Q: What does PBEsol give for La2Ag2O5 [C2/m, monoclinic] (-3% biaxial strain in the (100) plane) (remark: doubtful)?
A: The E_strain is 18.85 meV atom⁻¹.

Task: estimate the rVV10 result for Zr3S2Se4 [P-3m1, trigonal] (+2% biaxial strain in the (0001) plane, other dimensions held).
Answer: E_strain 8.201 meV atom⁻¹ and mean in-plane normal stress in the tension-positive convention 2.574 GPa

Task: estimate the r²SCAN+D3(BJ) result for Ca4H6BrCl [C2/m, monoclinic] (+0.75% biaxial strain in the (010) plane).
Answer: E_strain 0.457 meV atom⁻¹ and mean in-plane normal stress in the tension-positive convention 0.683 GPa

Q: What does HSE12 give for Ti2Sn [P6_3/mmc, hexagonal] (+1.5% biaxial strain in the (0001) plane)?
A: The E_strain is 8.118 meV atom⁻¹ and the mean in-plane normal stress in the tension-positive convention is 4.777 GPa.

Q: What does PET-OMat-S (machine-learned potential) give for VPt3 [Pm-3m] (-1% uniaxial strain along [111])?
A: The E_strain is 1.474 meV atom⁻¹ and the σ_uniaxial (tensile > 0) is -3.191 GPa.

Q: What does PBEsol give for zinc-blende SiGe (+3.6% biaxial strain in the (111) plane, other dimensions held)?
A: The E_strain is 32.63 meV atom⁻¹ and the mean in-plane normal stress in the tension-positive convention is 6.289 GPa.

Task: estimate the PBEsol result for MgCd3Zn2Se6 [P3m1] (+2.4% biaxial strain in the (11-20) plane).
Answer: E_strain 7.766 meV atom⁻¹ and mean in-plane normal stress in the tension-positive convention 2.026 GPa

Task: estimate the LDA result for BiSeBr [P21/m] (+3.38% shear strain between [010] and [100]).
Answer: E_strain 0.786 meV atom⁻¹ and shear stress component 0.244 GPa

Q: What does r²SCAN+D3(BJ) give for Mg2AsP7 [P1, triclinic] (+2% biaxial strain in the (001) plane, other dimensions held)?
A: The E_strain is 6.870 meV atom⁻¹ and the mean in-plane normal stress in the tension-positive convention is 2.666 GPa.

Task: estimate the r²SCAN+rVV10 result for WSSe [R3m, rhombohedral] (+1.5% biaxial strain in the (0001) plane).
Answer: E_strain 7.085 meV atom⁻¹ and mean in-plane normal stress in the tension-positive convention 3.904 GPa

Q: What does PET-OMAD-S (machine-learned potential) give for perovskite lanthanum yttriate (-1.2% biaxial strain in the (001) plane)?
A: The E_strain is 2.728 meV atom⁻¹ and the mean in-plane normal stress in the tension-positive convention is -2.446 GPa.

Q: What does rVV10 give for Al2Se5 [C2/m] (-1% uniaxial strain along [010])?
A: The E_strain is 0.658 meV atom⁻¹ and the σ_uniaxial (tensile > 0) is -0.825 GPa.

Q: What does vdW-DF give for NaSr2LaSe4 [P2/m] (-1.5% biaxial strain in the (001) plane, other dimensions held)?
A: The E_strain is 4.043 meV atom⁻¹ and the mean in-plane normal stress in the tension-positive convention is -1.433 GPa.

Q: What does r²SCAN give for ScGaAl2N4 [Cmmm] (+2% biaxial strain in the (100) plane)?
A: The E_strain is 12.83 meV atom⁻¹ and the mean in-plane normal stress in the tension-positive convention is 10.94 GPa.

Q: What does LDA give for caesium lead bromide [R-3c, rhombohedral] (+3% biaxial strain in the (0001) plane, other dimensions held)?
A: The E_strain is 12.65 meV atom⁻¹ and the mean in-plane normal stress in the tension-positive convention is 1.693 GPa.

Task: estimate the LDA result for Ga4PAsSb2 [Pmm2, orthorhombic] (+0.75% uniaxial strain along [010]).
Answer: E_strain 0.365 meV atom⁻¹ and σ_uniaxial (tensile > 0) 0.721 GPa